Calculated properties

| crystal | space group | system | functional | remark | result |
|---|---|---|---|---|---|
| O-site N with added H close to the a-Al2O3/a-InGaZn4O7 interface | - | depth in a-InGaZn4O7 = 2.2 Å, relative to interface 1 | HISS | one site in one model; a metastable level in HSE06; the passivant doesn't stay bonded at the defect; its depth differs with its charge; the same calculation in HSE06 missed its lab check | Fermi level above the amorphous InGaZn4O7 VBM at which charge states +1 and 0 have equal formation energy 1.80 eV |
| α-cristobalite SiO2(101) with 4.9 single silanols per nm² | - | reaction O-SiH2(NEt2)* + N2H4 → O-SiH2(NHNH2)* + HNEt2 (co-reactant's ligand exchange; following O-H* + SiH2(NEt2)2 → O-SiH2(NEt2)* + HNEt2; the grafted Si is bonded to one O of the surface), 1.63 nm² cell | RPBE//r2SCAN+rVV10 | not checked against measurements; the by-product is still bonded | net energy change for adsorption plus surface reaction, starting from separated reactants and excluding product desorption 0.65 eV; E_des of the gas-phase product -0.82 eV |
| MoC | P-6m2 | dissolved Be, rich limits set by the pure elements or spontaneous vacancies, ignoring other compounds | RPBE on r2SCAN geometries | not checked against measurements | equilibrium E_a for interstitial diffusion from the ground-state site, Mo-rich 4.26 eV; equilibrium E_a for interstitial diffusion from the ground-state site, C-rich 4.26 eV |
| amorphous Ga-Zn oxide (Ga:Zn = 2:1) | - | O atom (neighbours Ga at 1.89 Å (which has 4 O), Ga at 1.90 Å (4 O), Ga at 2.00 Å (5 O)), defect-free, quenched sample 7, 1 eV broadening, energy scale calibrated to ZnO's measured peak | r2SCAN with half a core hole | not checked against measurements; a learned potential made the glass | O K-edge XAS peak cross-section (1st of 3 peaks) 1.04 Mb; O K-edge XAS peak cross-section (peak 2 of 3) 1.56 Mb; σ_abs at the 3rd of 3 O K-edge peaks 0.92 Mb |
| F-terminated diamond(100)-(2×1) with one F per dimer atom | - | etch step F(g) → F (on the site's own C), with the surface's C-C parted (the first reaction of F• near the C-C back bond of (*C)2(*CF)CF), surface unit cell of 1.01 nm² | r2SCAN+rVV10 | not checked against measurements | ΔE_ads before reaction (negative if bound) -0.11 eV; ΔE_rxn (separated reactants → product) 1.04 eV |
| the gas-phase dissociative electron attachment e⁻ + ScPhCl2 → ScCl2⁻ + Ph | - | - | ωB97M-V//ωB97X-D3(BJ) | not checked against measurements | thermochemical threshold at 0 K 1.86 eV |
| dissociation of adsorbed CH3CCHCCH3 into CH3CCHCCH2* and H* on Al-terminated Ni2Al3(10-11) | - | - | optB88-vdW//rev-vdW-DF2 | the same calculation in rev-vdW-DF2 missed its lab check | forward barrier E_a,fwd, referenced to the adsorbed reactant 1.06 eV |
| monoclinic zirconium dioxide | P21/c | zirconium-site silicon adjacent to an oxygen self-interstitial (Si_Zr–O_i), charge +1, spin 1/2, about C1 symmetry, nucleus: Zr with 7 O at 2.06 to 2.25 Å, 3.01 Å from the atom with the most spin | r2SCAN on HSE06 geometries | the isotropic part lacks core polarization; in a test radical the isotropic part was over 25% off the all-electron value | ⁹¹Zr anisotropic hyperfine coupling constant b (A∥ = a + 2b) -2.06 MHz |
| TiSi2 | Fddd | randomly placed Nb atoms on Ti sites, 2.9 per 100 lattice sites, or 9% of the Ti sites | r2SCAN on PBEsol geometries | - | density of states at the Fermi level 0.32 states/(eV atom) |
| hydroxylated monoclinic HfO2 (-111) with terminal and bridging OH densities of 2.3 and 2.3 nm⁻² respectively | - | reaction O-H* + SiMeCl3 → O-SiMeCl2* + HCl (first ligand exchange), 1.31 nm² surface cell | HSE06-D3(BJ)//r2SCAN+rVV10 | not checked against measurements; that state lies past the path's highest saddle | ΔE_ads of the pre-reaction complex (negative when bound) -1.48 eV |
| zinc selenide | - | zinc-site molybdenum (Mo_Zn), under the most favourable growth conditions for the dopant, Δμ_Mo = 0 eV and Δμ_Zn = -0.58 eV relative to the elemental phases | r2SCAN with HSE06 band edges | not checked against measurements | ΔE_f(q = +2) with the Fermi energy at the VBM 0.32 eV; ΔE_f(q = +1) with the Fermi energy at the VBM 1.23 eV; ΔE_f(q = -1) with the Fermi energy at the VBM 6.00 eV |
| fourth intermediate in the aqueous cleavage of the Si-O bond of Si(OSiH3)2F-OSiH3 (a cluster model of SiO2) by water (helped by F⁻) | - | 3 further explicit waters, etchant at 1 mol/L, associative path; at this point: adduct | ωB97M-V/SMD//B3LYP-D4 | - | Wiberg bond index (WBI) for the Si-O bond to the departing group 0.39; IAO atomic charge at the Si centre 1.90 e; intrinsic atomic orbital (IAO) charge of the departing oxygen -0.87 e |
| hexagonal Al3Ir | P63/mmc | freestanding NW (wire axis ∥ [10-10], D = 0.79 nm), 24-atom Al18Ir6 repeat unit | PBEsol on rescaled r2SCAN geometries | this method missed its lab check on elements' work functions | work function 4.41 eV |
| zinc-blende GaAs | F-43m | As on Ga's site next to Sn on Ga's site, charge 0, spin 1/2, about Cs symmetry, nucleus: As with 4 Ga at 2.44 to 2.45 Å, 5.57 Å from the atom with the most spin, mean of 2 alike | DFT-HSE06 | - | ⁷⁵As NQCC -13.5 MHz; asymmetry parameter of the electric-field-gradient (EFG) tensor 0.21; net unpaired spin inside the atomic Voronoi polyhedron 0.014 electrons; site-projected net spin of s character (PAW sphere) 0.002 electrons; integrated p spin density inside the atomic PAW sphere 0.006 electrons |
| pristine am-Al2O3 surface | - | C atom (bonded to H and 2 C; C-C 1.38 to 1.39 Å; one of 2 alike) of intact adsorbed pyridine, at a coverage of 0.90/nm² | HSE06 ΔSCF on r2SCAN+rVV10 geometries | not checked against measurements; one small patch, and a learned potential made the glass; a bond of the surface opens; less sure, as electrons probably drifted into a level that the hole pulls down | core-level C 1s binding-energy shift (relative to C bonded to H and 2 C in gaseous pyridine, the lower in binding energy of 2 such) 1.33 eV |
| amorphous In-Ga-Zn oxide (In:Ga:Zn = 2:1:1) | - | H on metal at an O vacancy holding one H (charge +1) | DFT-r2SCAN | such values missed their lab check, which had only other elements; a learned potential made the glass; some sites include a lasting rearrangement of the glass | ²H NQCC magnitude abs(C_Q), averaged over the 4 sites where it is bonded to 1 In and 1 Ga 0.065 MHz; ²H NQCC magnitude abs(C_Q), averaged over the 3 sites where it is bonded to 1 In and 1 Zn 0.062 MHz |